Calculated properties

SrBi2Al2O7 (R32), Si substituting for Bi, 1 in 8 by LDA (remark: doubtful: it includes the strain energy of another functional's geometry) => energy of substitution -2.45 eV
Y3Rh2Ag(110) slab (P4/mmm, no. 123), 9.6-Å-thick slab by r2SCAN => WF 3.42 eV
RuCoNi2(11-20) slab (P-6m2, no. 187), 5.1-Å-thick slab by WC => theoretical band gap Eg 0.00 eV
CaYO2Cl (C2/m), (010) surface, 7.9 Å film by HSE06 => surface energy 0.76 J m⁻²
Li2SrAg2P2 (R-3m, no. 166), S replacing P, on 1 of 8 sublattice sites by r2SCAN => a-axis lattice constant 4.356 Å, lattice parameter c 23.59 Å, doped-site bond distance d_avg, averaged over the 10 nearest neighbours 2.903 Å, per-atom volume change ΔV/V0 -0.310 %
RbAgZnSe2 (C2/m, no. 12), Pb replacing Ag, on 1 of 6 sublattice sites by PBEsol+SOC => cell spin magnetic moment 0.940 μ_B, maximum site-projected spin moment 0.219 μ_B, maximum absolute site-resolved orbital moment m_orb 0.086 μ_B
cubic perovskite strontium metasilicate by HSEsol => theoretical width of the largest electronic gap close to EF 4.744 eV, theoretical highest occupied to lowest unoccupied eigenvalue gap 4.744 eV
Y5Sn3 (P63/mcm, no. 193), Sr replacing Y (15-fold site), on 1 of 20 sublattice sites by HSE06 (remark: doubtful: it includes the strain energy of another functional's geometry) => energy of substitution 0.77 eV
CaMgSbI (R-3m, no. 166), atomically thin sheet, 2-layer-thick film by r²SCAN+D3(BJ)-ATM+SOC => E_vac − E_VBM 5.23 eV
Ti4PdZn (P4/mmm, no. 123) by PET-OMat-S (machine-learned potential) => modulus of rigidity (Hill average) 38.90 GPa, VRH Young's modulus 105.0 GPa, elastic constant C11 171.3 GPa, elastic constant C12 70.48 GPa, elastic constant C13 112.1 GPa, elastic constant C33 120.5 GPa
TiMoReS6 (Cm, no. 8), atomically thin sheet, 2-layer-thick film by HSE06+D3(BJ) => mean density of states in a window of roughly ±0.2 eV centred on EF 0.108 states/eV per atom
Co6BPb2 (Fm-3m) by r2SCAN => mean density of states in a window of roughly ±0.4 eV centred on EF 0.683 states/eV per atom, spin polarization around the Fermi energy -54.86 %, maximum site-projected spin moment 1.686 μ_B
Co12NiPd3 (P-6m2, no. 187) by PBEsol => volume per atom 11.3 A^3/atom
La8As5S3 (R-3m) by PBEsol => mean density of states in a window of roughly ±0.4 eV centred on EF 0.343 states/eV per atom
CsKPdH4(100) slab (I-4m2, no. 119), 6.1-Å-thick slab by AM05 => electron affinity 0.88 eV
Hf4Nb2TiC7 (Imm2, no. 44), Ta replacing Nb (site 1 of 2), on 1 of 4 sublattice sites by r2SCAN => a-axis lattice constant 3.219 Å, cell parameter along the b axis 4.552 Å, lattice parameter c 22.53 Å, doped-site bond distance d_avg, averaged over the 6 nearest neighbours 2.251 Å, per-atom volume change ΔV/V0 -0.103 %
V5Cr4Ni(110) slab (P4/mmm, no. 123), 4.1-Å-thick slab by r2SCAN => mean density of states in a window of roughly ±0.2 eV centred on EF 1.383 states/eV per atom
Ca2Sc2AlSe6 (C2/m, no. 12) by PBEsol => volume per atom 23.4 A^3/atom
CdInSbS (R3m, no. 160) by HSEsol => theoretical minimum direct energy gap 0.150 eV
TiAuAl (P63/mmc, no. 194) by LDA => mean density of states in a window of roughly ±0.2 eV centred on EF 0.944 states/eV per atom
VTeSe4 (C2/m, no. 12), atomically thin sheet, layer number N = 1 by rVV10 => average nearest-neighbor distance 2.605 Å, vertical height h between the lowest and highest atoms 3.160 Å, a-axis lattice constant 3.704 Å, cell parameter along the b axis 6.806 Å
SrIrNiZn(11-20) slab (R3m, no. 160), 6.3-Å-thick slab by SevenNet-0 (machine-learned potential) => surface energy 1.30 J m⁻²
Sr2Mg6Zn3(10-10) slab (P-62m, no. 189), 7.4-Å-thick slab by HSE06 => theoretical band gap Eg 0.00 eV
NaTaOCl4, neutral missing Ta atom in a sheet, supercell size: 28 atoms, reference: pure elements by LDA (remark: doubtful: it includes the strain energy of another functional's geometry) => defect formation energy 12.96 eV